DFT results

PBEsol on HSE06 geometries run on rutile stannic oxide (space group P4_2/mnm, no. 136), C dopant on an O site (C_O), charge -1, spin 1/2, about C2v symmetry, nucleus: Sn with 6 O at 1.99 to 2.08 Å, 4.72 Å from the atom with the most spin (remark: the isotropic part lacks core polarization) finished: isotropic ¹¹⁹Sn hyperfine coupling a = 52.8 MHz, axial ¹¹⁹Sn hyperfine coupling b (A∥ = a + 2b) = 0.67 MHz